Q: What does rev-vdW-DF2 give for Rh-substituted hexagonal MoSi2(10-11) (one Mo site, 2.4 Å below the Si-terminated surface) (remark: this method missed its lab check on pure metals)?
A: The formation energy of substitutional Rh on the Mo site (referenced to the elemental solids) is -0.25 eV and the ΔE_seg (this site minus the equivalent site at 4.6 Å depth) is -0.61 eV.

Task: estimate the RPBE on rescaled rev-vdW-DF2 geometries result for a single iridium solute atom on a substitutional site 4.6 Å below the (100) surface of molybdenum (remark: the same calculation in rev-vdW-DF2 missed its lab check on pure metals).
Answer: formation energy of substitutional Ir on the Mo site (referenced to the elemental solids) 0.08 eV